Calculated properties

crystal; space group; method; magnetic moment per atom [μB/atom]
MnZrSe3; #12; r2SCAN meta-GGA; 0.00
NaPuS2; #166; r2SCAN meta-GGA; 1.25
K2HgUCl6; #146; r2SCAN+U; 0.20
TaFeSi2; #71; r2SCAN meta-GGA; 0.00
Ba10MnRu4O20; #139; r2SCAN+U; 0.34
Y2FeIrO7; #74; r2SCAN+U; 0.27
BaAu2SbSe4; #23; r2SCAN+rVV10; 0.11
RbPbNpCl6; #163; r2SCAN+rVV10; 0.44
CrRhO4; P21/c; r2SCAN+U; 0.17
Ti4CrIr3; #123; r2SCAN meta-GGA; 0.02
FeSc7Br12; #148; r2SCAN+rVV10; 0.00
MnCu7; #225; r2SCAN meta-GGA; 0.00